First-principles data

Formula & Symmetry & System & Method & Result & experiment \\
\hline
TlZnCsCl4 & I4mm, No. 107 & - & DFT (r2SCAN) & heat of formation -1.59 eV/atom & - \\
RuCaBa2Se6 & I4/m, No. 87 & - & DFT (r2SCAN) & lowest zone-center optical phonon frequency (negative if imaginary) -112.8 cm-1 & - \\
NiAs-type barium oxide & P63/mmc, No. 194 & starting from the P63/mmc structure & GW (G₀W₀@PBEsol) & calculated direct band gap 3.720 eV & BaO (NaCl type, Fm-3m): smallest direct gap 3.98 eV (single crystal, 2 K, direct gap at X point) \\
Cd3BeS4 & I-42m, No. 121 & - & DFT (r2SCAN) & lattice parameter along the a axis 5.633 Å; unit-cell parameter c 11.12 Å; ρ 4.467 g/cm^3; average nearest-neighbor distance 2.288 Å & - \\
Co4Si & I4/m & -1.5% uniaxial strain along [001] & DFT (PBEsol) & lowest zone-center optical phonon frequency (negative if imaginary) 193.8 cm-1 & - \\
Ag2TeI4 & I4/m, No. 87 & (100) in-plane biaxial strain of +1.6% & hybrid DFT (HSE06) & mean atomic volume 41.0 Å3/atom & - \\
hafnium ditelluride (HfTe2) & P63mc, No. 186 & (0001) in-plane biaxial strain of -1% & r²SCAN+rVV10 & lattice parameter along the a axis 3.932 Å; unit-cell parameter c 13.83 Å; ρ 7.777 g/cm^3; average nearest-neighbor distance 2.874 Å; minimum first-shell coordination distance d_min of Hf 2.872 Å; longest Hf–neighbour distance in the first coordination sphere 2.878 Å & - \\
TiCoNi & Imma & - & TM & calculated energy band gap 0.00 eV & - \\